{"formula": "N-covered Cu(100) at a coverage of 3.9 N atoms/nm², starting from the clean surface", "case": "periodic surface cell, 1.01 nm² in area", "xc": "r2SCAN+rVV10", "remark": "from a provisional projection", "mean ICOHP of the intact Cu–Cu back bonds before modification, for surface Cu bonded to 1 N of the added atoms [eV]": -0.86, "mean ICOHP of remaining copper–copper back bonds after the modification at surface Cu attached to 1 added N [eV]": -0.73}